Computed values

According to r2SCAN, YSc₂Cu₄Ge₄ (No. 71) has an Y 4d PDOS at E_F (states/eV/Y atom) of 0.33, a Sc 3d PDOS at E_F (states/eV/Sc atom) of 0.35, a Cu 3d PDOS at E_F (states/eV/Cu atom) of 0.075, a Ge 4s PDOS at E_F (states/eV/Ge atom) of 0.010 and a Ge 4p PDOS at E_F (states/eV/Ge atom) of 0.15.

According to r2SCAN, Hf2AsP (R3m) has a principal EFG component V_zz at the As site of 0.56 ×10²¹ V/m², an asymmetry parameter of the electric field gradient at As of 0.00, an As quadrupolar coupling constant C_Q (absolute value) of 4.22 MHz, a highest As NQR frequency of 2.11 MHz, a principal EFG component V_zz at the P site of 0.89 ×10²¹ V/m² and an asymmetry parameter of the electric field gradient at P of 0.00.

At the r²SCAN shifted to the HSE06 gap with spin–orbit coupling level, KBiSnS3 (P21/m) shows a real part of the refractive index for E ∥ a at 589 nm of 3.19, a refractive index at 589 nm normal to the ab plane of 3.32 and an index of refraction for b-polarized light (589 nm) of 3.45.

According to r2SCAN, WRhZn (P4/nmm) has a mean net atomic charge of W from Bader analysis of 0.43 e, a mean net atomic charge of Rh from Bader analysis of -0.64 e and a mean net atomic charge of Zn from Bader analysis of 0.21 e.

According to r2SCAN, CeWO5 (C2/c) has a first-neighbor distance r(W–O) of 1.88 Å and a first-neighbor distance r(Ce–O) of 2.15 Å.

At the r2SCAN level, Li₂LaNpO₂Se₂ (No. 99) shows a m_n* parallel to the (001) plane of 0.46 m0 and a conduction-band effective mass along c of 0.93 m0.

At the r2SCAN level, TiFe₄Si₂ (No. 136) shows a d(log moment)/d(log volume) of 1.32 and a bulk modulus B of 149 GPa.

At the HSE06 level, BiCu2O2(AsO4) (Pnma) shows a max abs(m) in Cu atomic spheres of 0.74 μ_B and a max abs(m) in O atomic spheres of 0.14 μ_B.

According to r²SCAN+rVV10, CsTm₅Te₈ (No. 12) has a first-neighbor distance r(Tm–Te) of 2.95 Å and a first-neighbor distance r(Cs–Te) of 4.02 Å.

According to r2SCAN, Au₂AgIn (No. 225) has a DOS at the Fermi level (SOC included) of 0.27 per eV per atom.

According to r²SCAN+rVV10, C₁₈H₁₄N₂O₄ (No. 2) has a bulk elastic modulus of 19 GPa.

According to r²SCAN+U, SrBiMn₂O₆ (No. 107) has a d(log moment)/d(log volume) of 0.46 and a bulk modulus B of 147 GPa.

At the r²SCAN+rVV10 level, BaLaAu₂Sb₂ (No. 194) shows a bulk resistivity times mean free path along the axis where the product is largest of 73.4 ×10⁻¹⁶ Ω m².

According to r2SCAN, Ca₂MgRh₂In₃ (No. 8) has a bulk resistivity times mean free path along the axis where the product is largest of 59.4 ×10⁻¹⁶ Ω m².

According to r2SCAN, PbGa₂O₄ (No. 40) has a bulk-to-shear modulus ratio of 1.95, a speed of sound (longitudinal) of 4.18 km s⁻¹, a v_t of 2.30 km s⁻¹, an average sound velocity of 2.57 km s⁻¹, a Θ_D of 309 K and a minimum lattice thermal conductivity κ_min of 0.80 W m⁻¹ K⁻¹.

According to r2SCAN, the 193Ir Mössbauer spectrum of CaCoIr2Ga4 (R-3m) has an Ir Mössbauer shift δ (w.r.t. Ir metal) of 0.12 mm/s.

According to r2SCAN, Cu6FeSnS8 (F-43m) has a DOS at the Fermi level (SOC included) of 0.55 per eV per atom.

According to r2SCAN, L12 titanium trialuminide has a Ti 3d PDOS at E_F (states/eV/Ti atom) of 1.36 and an Al 3p PDOS at E_F (states/eV/Al atom) of 0.17.

At the r2SCAN level, ScMg₂Au (No. 99) shows a Sc 3d PDOS at E_F (states/eV/Sc atom) of 0.85 and an Au 5d PDOS at E_F (states/eV/Au atom) of 0.045.

According to r²SCAN+rVV10, Cs₃LiSc₂Cl₉ (No. 164) has an atomic volume of 26.7 Å3/atom.

At the r2SCAN level, C₁₆H₁₂O₂S (No. 2) shows a band gap E_g neglecting spin-orbit coupling (r2SCAN) of 2.82 eV.

According to r2SCAN, Sr₂Pt₄InSn₃ (No. 115) has an In quadrupolar coupling constant C_Q (absolute value) of 35.2 MHz and a highest In NQR frequency of 5.87 MHz.

According to HSE06, C₇H₄AsF₇N₄S₃ (No. 2) has a calculated direct band gap of 2.49 eV and a calculated fundamental gap including spin–orbit effects of 2.43 eV.

At the r2SCAN level, MnPdRhSe₄ (No. 8) shows a d(log moment)/d(log volume) of 0.38 and a bulk modulus B of 63.8 GPa.